Task: estimate the HSE06 result for Pd6AsS (P21/m).
Answer: ΔHf -0.38 eV/atom

Q: What does r2SCAN give for rhombohedral LiAg3Ta4O12 (#146)?
A: The ΔHf is -2.39 eV/atom.

Task: estimate the r2SCAN+rVV10 result for orthorhombic radium nitrate (#62).
Answer: ΔHf -1.18 eV/atom

Task: estimate the r2SCAN result for hexagonal Cu3ScS3 (#194).
Answer: ΔHf -0.87 eV/atom

Task: estimate the r2SCAN result for tetragonal Ti2CuGa5 (#123).
Answer: ΔHf -0.41 eV/atom

Task: estimate the r2SCAN+rVV10 result for Cr2ZrTe4 (C2/m).
Answer: ΔHf -0.65 eV/atom

Q: What does r2SCAN give for monoclinic La6Ce3N10 (#8)?
A: The ΔHf is -1.55 eV/atom.

Q: What does r2SCAN give for tetragonal Hf2Pd2In (#136) (spin polarisation off)?
A: The ΔHf is -0.69 eV/atom.

Task: estimate the r2SCAN result for scheelite-type silver metaperiodate.
Answer: ΔHf -0.16 eV/atom

Q: What does r2SCAN+rVV10 give for Be4TeSe3 (R3m)?
A: The ΔHf is -0.79 eV/atom.

Q: What does r2SCAN give for rhombohedral InGaO2 (#166)?
A: The ΔHf is -1.64 eV/atom.

Task: estimate the r2SCAN result for orthorhombic Zr8Ga3Ge11BiTe (#38).
Answer: ΔHf -0.65 eV/atom

Task: estimate the HSE06 result for trigonal magnesium tantalate (#149).
Answer: ΔHf -2.92 eV/atom

Task: estimate the r2SCAN result for orthorhombic LaNbC2 (#62).
Answer: ΔHf -0.38 eV/atom

Task: estimate the r2SCAN result for Sr23O22(O2)2 (P4/mmm).
Answer: ΔHf -2.77 eV/atom

Q: What does r2SCAN give for hexagonal ScAu2Ga (#194)?
A: The ΔHf is -0.66 eV/atom.